crystal & space group & case & theory & remark & result \\
\hline
TaSi$_2$ (tantalum disilicide) & P6/mmm & - & DFT-r2SCAN & doubtful & density of states within about 0.2 eV of the Fermi level 0.378 states/eV per atom; mean Fermi velocity 9.505 10⁵ m/s \\
Lu2ScNb & Pmm2 & - & LAK & - & density of states within about 0.2 eV of the Fermi level 0.957 states/eV per atom; mean Fermi velocity 2.578 10⁵ m/s \\
Hf$_2$TiSe$_6$ & - & freestanding sheet, uniaxial strain of +2% in the sheet plane, transverse to the shortest primitive vector & DFT-PBEsol & doubtful & density of states within about 0.2 eV of the Fermi level 0.103 states/eV per atom \\
Pt$_3$Zn$_3$Sb$_2$ & Pmm2 & P = 8 GPa & DFT-r2SCAN & - & density of states within about 0.2 eV of the Fermi level 0.338 states/eV per atom \\